When [Zr(C2H4NO2)(OH)3(H2O)] in aqueous solution (distorted octahedral, singlet, ligand bound by 1 amine N and 1 carboxyl O; ligand, in any protonation state: glycinate) is calculated with B3LYP-D4/C-PCM with no outer waters, the highest harmonic vibrational frequency is 3846 cm-1.

When aqueous [Cu(NH3)2(H2O)4]²⁺ (octahedral, doublet) is calculated with B3LYP-D4/C-PCM with no outer waters, the highest harmonic vibrational frequency is 3834 cm-1.

We ran B3LYP-D4/C-PCM with no outer waters on [MnF3(H2O)3]⁻(aq) (distorted octahedral, sextet) and found that its highest harmonic vibrational frequency is 3813 cm-1.

We ran B3LYP-D4/C-PCM with no outer waters on the aqueous species Fe(C4H4O6)(H2O)4⁺ (octahedral, sextet, ligand bound by 1 alcohol O and 1 carboxyl O, protonated at alcohol O and carboxyl O; ligand, in any protonation state: L-tartrate) and found that its highest harmonic vibrational frequency is 3816 cm-1.

When [SnF5(OH)]²⁻ in aqueous solution (singlet octahedral complex) is calculated with B3LYP-D4/C-PCM with no outer waters, the highest harmonic vibrational frequency is 3794 cm-1.

We ran B3LYP-D4/C-PCM with no outer waters on the aqueous species Zn(C3H3NS)(H2O)5²⁺ (octahedral, singlet, ligand bound by 1 ring N; ligand, in any protonation state: thiazole) and found that its highest harmonic vibrational frequency is 3826 cm-1.

We ran B3LYP-D4/C-PCM with no outer waters on [Hf(HPO4)(H2PO4)(OH)(H2O)3] in aqueous solution (pentagonal bipyramidal, singlet, ligand bound by 3 phosphoryl O, protonated at phosphoryl O ×3; ligand, in any protonation state: phosphate) and found that its highest harmonic vibrational frequency is 3907 cm-1.

We ran B3LYP-D4/C-PCM with no outer waters on [AgCl(OH)]⁻(aq) (linear, S = 0) and found that its highest harmonic vibrational frequency is 3797 cm-1.

We ran B3LYP-D4/C-PCM with no outer waters on aqueous [Fe(H3SiO4)(H2O)5]²⁺ (octahedral, sextet, ligand bound by 1 O, protonated at O ×3; ligand, in any protonation state: silicate) and found that its highest harmonic vibrational frequency is 3810 cm-1.

When [CrF3(OH)2(H2O)]²⁻ in aqueous solution (oct., spin mult. 4) is calculated with B3LYP-D4/C-PCM with no outer waters, the highest harmonic vibrational frequency is 3823 cm-1.

When the aqueous species TiCl2(H2O)4²⁺ (singlet octahedral complex) is calculated with B3LYP-D4/C-PCM with no outer waters, the highest harmonic vibrational frequency is 3785 cm-1.

When [Cu(C10H12N2O8)]²⁻ in aqueous solution (distorted octahedral, doublet, ligand bound by 2 amine N and 4 carboxyl O; ligand, in any protonation state: ethylenediaminetetraacetate) is calculated with B3LYP-D4/C-PCM with no outer waters, the highest harmonic vibrational frequency is 3115 cm-1.